## ZrSnS3 (P21/m, #11)
r2SCAN+rVV10 results
conduction-band effective mass: 0.92 mₑ

## wurtzite LiBr (P63mc)
r2SCAN meta-GGA results
conduction-band effective mass: 0.42 mₑ

## ordered ZnSe0.25S0.75 (P-43m, #215)
r2SCAN meta-GGA results
conduction-band effective mass: 0.19 mₑ

## YAsOSe2 (P4/nmm, #129)
r2SCAN+rVV10 results
conduction-band effective mass: 0.12 mₑ

## Na2LaHoTe4 (P2/m, #10)
r2SCAN+rVV10 results
conduction-band effective mass: 0.52 mₑ

## CsMnMoCl6 (P312, #149)
r2SCAN+U+rVV10 results
conduction-band effective mass: 9.20 mₑ

## ScH2Br3 (P63/mmc, #194)
r2SCAN+rVV10 results
conduction-band effective mass: 1.20 mₑ

## C18H10O3S3 (P-1)
r2SCAN+rVV10 results
conduction-band effective mass: 4.90 mₑ

## MnPt3O8 (R-3m)
r2SCAN+rVV10 results
conduction-band effective mass: 2.70 mₑ

## KCdScCl6 (P-31c, #163)
r2SCAN+rVV10 results
conduction-band effective mass: 4.20 mₑ

## Cs2LiBiCl6 (Fm-3m, #225)
r2SCAN+rVV10 results
conduction-band effective mass: 0.77 mₑ

## Zr3PoCl7 (P1, #1)
r2SCAN+rVV10 results
conduction-band effective mass: 4.00 mₑ